First-principles data

Calculations on CoSi$_{2}$ (fluorite, C1), Σ11 (113)[1$\bar{1}$0] symmetric tilt GB, Al on Co site (solute on the roomiest Co site, 0.94 nm² of boundary per solute atom) with r2SCAN meta-GGA (remark: not checked against measurements) yield a segregation energy E$_{seg}$ (zero: solute substituting in bulk CoSi$_{2}$, negative: bound) of -0.74 eV.